Relaxed structures from a DFT study of the reaction Ni(CO)4* → Ni(CO)3* + CO* on Al/Ni-terminated NiAl(110) precovered with 4.3 CO per nm²

They can include metastable forms and reference structures, such as a clean host or a free molecule. Learned potentials proposed many of the starting structures, and made any amorphous part.

A slab (Al32C4Ni32O4), relaxed in rev-vdW-DF2 with the first 32 atoms held:
72
Lattice="9.9787 0 0 -3.3262 9.408 0 0 0 25" pbc="T T F"
Ni 0 0 6
Al 2.495 0 6
Ni 4.989 0 6
Al 7.484 0 6
Al -0.832 2.352 6
Ni 1.663 2.352 6
Al 4.158 2.352 6
Ni 6.652 2.352 6
Ni -1.663 4.704 6
Al 0.832 4.704 6
Ni 3.326 4.704 6
Al 5.821 4.704 6
Al -2.495 7.056 6
Ni 0 7.056 6
Al 2.495 7.056 6
Ni 4.989 7.056 6
Al 0.832 1.176 8.037
Ni 3.326 1.176 8.037
Al 5.821 1.176 8.037
Ni 8.316 1.176 8.037
Ni 0 3.528 8.037
Al 2.495 3.528 8.037
Ni 4.989 3.528 8.037
Al 7.484 3.528 8.037
Al -0.832 5.88 8.037
Ni 1.663 5.88 8.037
Al 4.158 5.88 8.037
Ni 6.652 5.88 8.037
Ni -1.663 8.232 8.037
Al 0.832 8.232 8.037
Ni 3.326 8.232 8.037
Al 5.821 8.232 8.037
Al 2.494 0 10.032
Al 4.157 2.351 10.032
Al 5.82 4.704 10.031
Al -2.495 7.056 10.031
Al 7.484 -0.001 10.09
Ni 9.954 0.018 10.051
Ni 6.676 2.333 10.067
Ni 1.636 2.37 10.068
Al 9.146 2.352 10.09
Ni -1.639 4.687 10.051
Al 0.831 4.704 10.09
Ni 3.301 4.72 10.051
Ni 0.026 7.038 10.067
Al 2.495 7.055 10.09
Ni 4.964 7.074 10.067
Ni 1.686 9.39 10.05
Ni 3.321 1.178 11.964
Ni 4.992 3.523 11.963
Ni 6.648 5.883 11.963
Ni -1.658 8.23 11.964
Al 0.872 1.129 12.116
Al 5.76 1.198 12.114
Al 2.552 3.503 12.115
Al 7.44 3.576 12.113
Al 4.2 5.83 12.113
Al -0.892 5.905 12.114
Al 5.881 8.209 12.113
Al 0.791 8.28 12.115
Ni 8.28 1.198 12.158
Ni 0.027 3.506 12.157
Ni 1.631 5.901 12.158
Ni 3.36 8.206 12.158
C 8.136 1.287 13.922
C 0.135 3.42 13.924
C 1.507 5.984 13.923
C 3.501 8.1 13.921
O 8.039 1.345 15.072
O 0.206 3.361 15.075
O 1.426 6.039 15.075
O 3.594 8.03 15.071
